Calculated properties

Ta2OsB2 (P4/mnc) by r²SCAN => modulus of rigidity 181 GPa, modulus of elasticity in tension 458 GPa, Poisson's ratio σ 0.26, density 16.1 g/cc, inverse volume compressibility 322 GPa, Ranganathan–Ostoja-Starzewski anisotropy index 0.27
Sc6Sb3TeSe2 (C2/m) by r²SCAN => nearest-neighbour Sc–Se distance 2.80 Å, nearest-neighbour Sc–Sb distance 2.83 Å, nearest-neighbour Sc–Te distance 2.93 Å
BaBe2AsP (I4mm) by r2SCAN shifted to the HSE06 gap => calculated blueshift of the absorption onset from the bandgap 0.11 eV, threshold energy for direct absorption of 10 per micrometer 2.75 eV, coefficient of direct absorption for 589 nm light 3.9 per μm, ideal solar cell efficiency for a 0.5 μm thick absorber with direct absorption only 20.9 %
ordered ScSe0.5S0.5 (#166) by r²SCAN => Sc 3d PDOS per atom integrated over occupied states 2.0, mean energy of the filled scandium 3d states measured from the Fermi level -3.38 eV, Se 4p PDOS per atom integrated over occupied states 4.8, mean energy of the filled selenium 4p states measured from the Fermi level -4.83 eV, S 3p PDOS per atom integrated over occupied states 4.7, mean energy of the filled sulfur 3p states measured from the Fermi level -5.89 eV